DFT results

crystal; system; theory; remark; minimum Ag-N distance from the solute [Å]; minimum Ag-Ru distance from the solute [Å]; minimum Ag-Ti distance from the solute [Å]; q_Bader of the Ag solute [e]; Voronoi volume V_V of solute Ag [Å³]
Ag at the Ru(0001)/TiN(111) coincidence interface with N-terminated TiN; energetically preferred site, 1.01 nm² of interface per solute atom, 16:13 surface cells matched at 13.9°, mismatch strain of 0.3% and 0.3% taken up by TiN; DFT-r2SCAN; an idealized interface, with no sites tried inside the TiN; 2.38; 2.68; 3.02; 0.18; 13.6